{"compound": "HF + GeH(OH)(GeH3)2 → GeH4 + GeHF(OH)(GeH3) (in water)", "system": "undissociated molecules at 1 mol/L in pure water, no explicit solvent", "method": "LC-ωPBE-D3(BJ)/SMD//B3LYP-D4", "remark": "checked against only a few measurements; the continuum hydrates HF too weakly", "Gibbs energy of reaction at 25 °C [kJ/mol]": -45.6}
{"compound": "bare Si(100), with buckled dimers (p(2×2))", "system": "surface Si atom (bonded to 3 Si, and to O of the adsorbate; 0.3 Å below the adsorbate-free surface's top heavy atom) beside reacted SiMe3(OH) (split into C3H9Si (on Si) and OH (on Si)), coverage 0.85 per nm²", "method": "r2SCAN ΔSCF on r2SCAN+rVV10 geometries", "remark": "its lab check passed, but had no case like this; other products may be lower", "core-level Si 2p3/2 binding energy (from the vacuum level of the adsorbate-free surface, calibrated to one measured line) [eV]": 104.99, "core-level Si 2p3/2 binding-energy shift (relative to the substrate's own line) [eV]": 0.75, "initial-state part of the Si 2p3/2 shift (relative to the substrate's own line) [eV]": 0.40, "final-state (screening) part of the Si 2p3/2 shift (relative to the substrate's own line) [eV]": 0.35}